amorphous 4:2:3 indium-gallium-zinc oxide, defect-free; LAK on r²SCAN geometries (remark: such values missed their lab check; a learned potential made the glass); mean size of the quadrupole coupling C_Q of ⁶⁷Zn (highest of 6 quenched samples) 24.3 MHz; scatter (1σ) of the mean size of the quadrupole coupling C_Q of ⁶⁷Zn (over 6 quenched samples) 1.9 MHz; mean size of the quadrupole coupling C_Q of ⁷¹Ga (mean over 6 quenched samples) 15.5 MHz; mean size of the quadrupole coupling C_Q of ⁷¹Ga (lowest of 6 quenched samples) 13.9 MHz; mean size of the quadrupole coupling C_Q of ⁷¹Ga (highest of 6 quenched samples) 17.7 MHz; scatter (1σ) of the mean size of the quadrupole coupling C_Q of ⁷¹Ga (over 6 quenched samples) 1.3 MHz
4H-carborundum, O replacing C (OC), 4H polytype, hexagonal (h) C site, charge +2; HSE06; distance from O to Si (the 3 nearest Si) 1.99 Å; stretching force constant between O and Si (the 3 nearest Si) -2.1 eV/Å²; distance from O to Si (the 4th nearest Si) 2.02 Å; stretching force constant between O and Si (the 4th nearest Si) -2.6 eV/Å²
SiF4 on a β-Si3N4(0001) substrate with NH2 and NH areal densities of 6.0 and 6.0 nm⁻², respectively, coverage 0.67 per nm², intact; r²SCAN+rVV10; shortest bond from adsorbate Si to surface N 1.87 Å; shortest hydrogen bond (N-H···F, from the surface's H to the acceptor) 2.13 Å; largest change in Si-F bond length on adsorption 0.104 Å
a-InGaZnO4 model prepared by cooling at 270 K/ps, In atom (bonded to 6 O at 2.11 to 2.41 Å), defect-free, quenched sample 7; r²SCAN with semicore states (remark: such values missed their lab check, which had only other elements; a learned potential made the glass; the sign means little, as η is near 1); quadrupole coupling C_Q of ¹¹⁵In -181 MHz
gaseous Ti(OMe)3(SMe), name: (methanethiolato)trimethoxotitanium; ωB97M-V without VV10//ωB97X-D3(BJ) (remark: not checked against measurements); mean static electronic polarizability 19.1 Å³
breakup of surface-bound CH2OH into adsorbed CH2 and OH fragments on the (111) face of CoSi2; non-spin-polarized r²SCAN+rVV10//rev-vdW-DF2 in VASP (remark: the same calculation in rev-vdW-DF2 missed its lab check; these minima needn't be the lowest); forward barrier from the local minimum just before the transition state 0.064 eV; reverse barrier from the local minimum just after the transition state 1.531 eV
amorphous 5:1:6 indium-gallium-zinc oxide, In atom (bonded to 5 O; 3.55 Å from the defect) at an O vacancy holding two H (charge 0; as two H on metals; the missing O was bonded to 1 In, 1 Ga and 1 Zn; nearest metals Zn at 1.9 Å, Ga at 1.9 Å, In at 2.3 Å, Zn at 3.4 Å and Zn at 3.5 Å); LAK on r²SCAN geometries (remark: such values missed their lab check, which had only other elements; a learned potential made the glass); quadrupole coupling C_Q of ¹¹⁵In 129 MHz
water-induced splitting of the Si–N linkage of Si(NH2)2F-NHSiH3 (a molecular model of silicon nitride) in aqueous media, no further explicit waters, etchant at 1 mol/L, associative path; PBE0-D3(BJ)/SMD//B3LYP-D4 (remark: this method missed its lab check); Gibbs energy of the product complex relative to the separated reactants (25 °C) -24.5 kJ/mol
Ge(100)-(2×1) bearing one H and one SH per dimer, with the SH groups lined up along one side of the row, etch step (*Ge)2(*GeH)Ge(SH) + HF(g) + HF(g) → (*Ge)2(*GeH)GeF + HF(g) + H2S(g) (HF replacing SH, with a second HF as the proton's relay), at a site where one Ge atom starts bonded to S at 2.26, Ge at 2.45, Ge at 2.46, Ge at 2.50 Å, 1.28 nm² cell; transition-state theory on r²SCAN+rVV10 (remark: this method missed its lab check on barriers; the products lie above the transition state); log10 of the rate constant of crossing the barrier in s⁻¹ (from the adsorbed state, 25 °C) -0.7; log10 of the rate constant of crossing the barrier in s⁻¹ (from the adsorbed state, 250 °C) 4.7; log10 of the rate constant of crossing the barrier in s⁻¹ (from the adsorbed state, 600 °C) 7.6
dissociative electron ionisation of an isolated InBr2I molecule giving neutral InBr2, I⁺ and 2 outgoing electrons; PBE0-D3(BJ)//ωB97X-D3(BJ) (remark: not checked against measurements); thermochemical threshold energy at 0 K 12.93 eV
amorphous Al2O3 with 7.2 OH per nm², reaction AlMe2(OiPr) → AlC5H13O(H)* (in which the surface's O-H bond parts, with what it took from the surface in brackets; AlMe2(OiPr) = isopropoxodimethylaluminium), 1.11 nm² cell; rev-vdW-DF2//r²SCAN+rVV10 (remark: not checked against measurements; one patch of a glass that a learned potential made; the slab has a lower form); reaction energy (from the separated reactants to the adsorbed products) -2.24 eV
the reaction CH2C(CH)CH2* → CH2C(C)CH2* + H* on Ru(10-11); harmonic transition-state theory on optB88-vdW//rev-vdW-DF2 (remark: the same calculation in rev-vdW-DF2 missed its lab check on barriers); log10 of the forward rate constant in s⁻¹ (200 °C) 10.5; log10 of the forward rate constant in s⁻¹ (300 °C) 11.0; log10 of the forward rate constant in s⁻¹ (400 °C) 11.3; log10 of the backward rate constant in s⁻¹ (300 °C, per site at unit coverages) 6.1
aqueous Si–N bond cleavage in Si(NH2)3-N(SiH3)2 (Si3N4 cluster model) by H2O with the assistance of H3PO4, 3 further explicit waters, etchant at 1 mol/L, associative path; ωB97M-V/C-PCM//B3LYP-D4 (remark: this method missed its lab check; the change with temperature is unreliable; probably overstates the barrier, as another protonated group would leave first; ωB97M-V's Si-N barriers are far below those from measured etch rates); log10 of the Eyring rate per bond in s⁻¹ (80 °C, 1 mol/L of etchant) -2.4; log10 of the Eyring rate per bond in s⁻¹ (160 °C, 1 mol/L of etchant) 0.6
CH3N(CH3)CCH/NiAl(110) with mixed Al/Ni termination; RPBE//rev-vdW-DF2 (remark: the same calculation in rev-vdW-DF2 missed its lab check); adsorption energy (negative if bound) -1.36 eV; formation energy (against CH4(g), NH3(g) and H2(g)) 5.92 eV
amorphous 1:1:4 indium-gallium-zinc oxide, In atom (bonded to 4 O; to 5 O without the defect; 2.50 Å from the defect) at an O vacancy holding one H (charge +1; as H on metal; the missing O was bonded to 1 In, 1 Ga and 2 Zn; nearest metals Ga at 1.9 Å, Zn at 2.0 Å, In at 2.5 Å, Zn at 2.6 Å and Zn at 3.3 Å); HSE06 on r²SCAN geometries (remark: such values missed their lab check, which had only other elements; a learned potential made the glass); quadrupole coupling C_Q of ¹¹⁵In -225 MHz
hexagonal carbon (P63/mmc), graphitic structure, in shear on (0001) along [1-100], other stresses relaxed; optB88-vdW (remark: so low a stress is rough, and there may be a later peak); true shear stress (at 7.4% shear strain) 0.17 GPa; true shear stress (at 7.9% shear strain) 0.17 GPa; true shear stress (at 8.8% shear strain) 0.14 GPa; true shear stress (at 10.5% shear strain) 0.02 GPa
N-for-O substitution in amorphous In-Ga oxide with 1 In to every 5 Ga, at an O site originally bonded to Ga at 1.80 Å, Ga at 1.85 Å, Ga at 1.95 Å, Fermi level at the conduction band minimum, against ½N2 and ½O2; DD-PBE0 (remark: a learned potential made the glass; not checked against measurements, and a related check on crystals missed; a single hole may be bound too weakly; one site in one model); formation energy (charge 0) 4.82 eV
MnP-type nickel monosilicide, Al replacing Si (AlSi); RPBE (remark: not checked against measurements); lowest principal value of the elastic dipole (positive if it expands the crystal) 1.4 eV; middle principal value of the elastic dipole (positive if it expands the crystal) 1.6 eV; highest principal value of the elastic dipole (positive if it expands the crystal) 2.5 eV
gas-phase dissociative ionization e⁻ + AlBr3(thf) → AlBr3⁺ + THF + 2 e⁻, thf: tetrahydrofuran; PBE0-D3(BJ)//ωB97X-D3(BJ) (remark: not checked against measurements); thermochemical threshold energy at 0 K 11.78 eV
180° domain wall parallel to (10-10) in Ga0.917La0.083N (wurtzite, P6_3mc), the zigzag inversion boundary IDB*, one random arrangement of 216 sites; r²SCAN+rVV10 (remark: not checked against measurements); wall energy 231 mJ/m²; mean barrier for the wall to move one step, held flat 537 mJ/m²
the aqueous cleavage of the Si-F bond of Si(OH)3-F by water (helped by NH4⁺), 3 further explicit waters, etchant at 1 mol/L, associative path; ωB97M-V/SMD//B3LYP-D4 (remark: this method missed its lab check); gas-phase electronic part of the Gibbs energy barrier at 25 °C 14.3 kJ/mol; continuum solvation part of the Gibbs energy barrier at 25 °C -8.7 kJ/mol; zero-point part of the Gibbs energy barrier at 25 °C 11.1 kJ/mol; thermal enthalpy part of the Gibbs energy barrier at 25 °C -6.8 kJ/mol; entropic (-TΔS) part of the Gibbs energy barrier at 25 °C 65.5 kJ/mol
amorphous 3:2:1 indium-gallium-zinc oxide, O atom (neighbours In at 2.13 Å (which has 4 O), In at 2.25 Å (5 O), In at 2.27 Å (5 O), In at 2.39 Å (6 O), In at 2.63 Å (4 O); 3.08 Å from the defect) at an O vacancy holding one H (charge -1; as H on metal; the missing O was bonded to 2 In and 1 Zn; nearest metals In at 2.0 Å, Zn at 2.3 Å, In at 2.5 Å, Ga at 2.8 Å and Ga at 3.4 Å); LAK on r²SCAN geometries (remark: such values missed their lab check; a learned potential made the glass; it may ionize in a larger cell; metals trap two of the electrons, and in HSE06 such forms are almost never as stable as charge +1; the sign means little, as η is near 1); quadrupole coupling C_Q of ¹⁷O -2.91 MHz; field-gradient asymmetry η 0.97
Si-terminated IrSi(011) slab (axes b < a < c) carrying adsorbed SiH3SiH2SiH2; rev-vdW-DF2 (remark: an adsorbate has partly split; some starts fell apart, so it may be short-lived); net Bader charge on the adsorbate 0.69 e; work function change on adsorption (one adsorbate per 1.57 nm²) -0.22 eV; highest harmonic wavenumber of the adsorbate 2127 cm-1
ZrSiO4 glass, reaction Si-O + H2O → Si-OH + H-O of one molecule with one Si-O bond, at one 1.58 Å bond picked as typical, with the attacked Si bonded to 4 O, and the leaving O to 1 Si and 1 Zr at an angle of 140° to the bond; rev-vdW-DF2 on r²SCAN+rVV10 geometries (remark: the same calculation in r2SCAN+rVV10 missed its lab check on reaction energies; a learned potential made the glass; other bonds change too; the search is unsure in glasses with a metal; the attacked bond doesn't fully break); reaction energy (from the free gas and the empty glass, negative if favourable) 0.42 eV
initially clean Si(100)-p(2×2) with buckled dimers after adsorption of 1.7 HBr molecules per nm², removal of one surface atom as SiBr(g), 1.18 nm² cell; rev-vdW-DF2//r²SCAN+rVV10 (remark: not checked against measurements; an upper bound); removal energy (at the easiest site found, with any ligands taken from the surface) 5.86 eV
In on Al's site near the interface of amorphous Al2O3 on amorphous InGaZnO4, 0.2 Å into the amorphous InGaZnO4 from interface 1, at a site bonded to 5 O; HSE06 (remark: one site in one model; this method missed its lab check); isotropic O-17 hyperfine coupling of the atom with the most spin (charge state +1) -59.9 MHz
gas-phase dissociative electron attachment e⁻ + TaCl4(acac) → TaCl3(acac) + Cl⁻, acac: acetylacetonato; PBE0-D3(BJ)//ωB97X-D3(BJ) (remark: not checked against measurements); thermochemical threshold energy at 0 K 0.12 eV
Cu(111) (clean surface), reaction [C4H9S]* + Ru(EtCp)2 → EtCp* + [C4H9S]Ru(EtCp) (Ru(EtCp)2 = bis(ethylcyclopentadienyl)ruthenium) at a full inhibitor layer of butanethiol (bound by BuSH → C4H9S* + ½ H2; 6.1 per nm²), less one molecule per cell,, 1.48 nm² cell, gas at 10 Pa; transition-state theory on optB88-vdW//r²SCAN+rVV10 (remark: not checked against measurements; a higher saddle may lie on the way; an inhibitor lifts off the surface, over an unknown barrier; an unconfirmed saddle; includes a rearrangement of the surface; the top may be a constrained point on the way into the layer; with estimated vibrations); log10 of the rate constant of the reaction from the adsorbed state in s⁻¹ (250 °C) -11.8
the gas-phase reaction TiCl2(OH)2 → TiCl2(OH) + OH; CCSD(T)//PBE0-D3(BJ) (remark: not checked against measurements); bond dissociation enthalpy at 298 K 430.4 kJ/mol
bare Si(100), with buckled dimers (p(2×2)) versus methylated amorphous SiO2 (a model of SiOCH), with 2.8 Si-CH3 and 1.4 OH per nm², initial uptake of SiCl4 with no inhibitor, precursor at 10 Pa; transition-state theory on optB88-vdW//r²SCAN+rVV10 (no better than guessing on published processes) (remark: r2SCAN+rVV10 missed its lab check on sticking probabilities; first steps on ideal surfaces, not a film's selectivity; one patch of a glass that a learned potential made; the slab may have a lower form; this approach missed its lab check on selectivity; uptake on bare Si may be too low); log10 of the uptake rate on bare Si over that on SiOCH (400 °C) 5.6; log10 of the uptake rate on bare Si over that on SiOCH (500 °C) 5.0; log10 of the uptake rate on bare Si over that on SiOCH (600 °C) 3.7
molecular O2 at an interstitial site in a-In-Zn-O (In:Zn atomic ratio 1:2), Fermi level at the conduction band minimum, against O2 gas; DD-PBE0 (remark: a learned potential made the glass; not checked against measurements, and a related check on crystals missed; without dispersion); standard deviation over sites beside voids of the formation energy (charge 0) 0.31 eV; standard deviation over sites beside voids of the formation energy (charge -1) 0.30 eV; standard deviation over sites beside voids of the formation energy (charge -2) 0.28 eV
atomic hydrogen on bare m-WO3(001), coverage 0.92 per nm²; RPBE-D3//r²SCAN+rVV10 (remark: not checked against measurements; the gap nearly closes, so it's sensitive to the cell and method); adsorption energy (negative if bound) -2.73 eV; adsorption energy (against half a free H2 molecule) -0.44 eV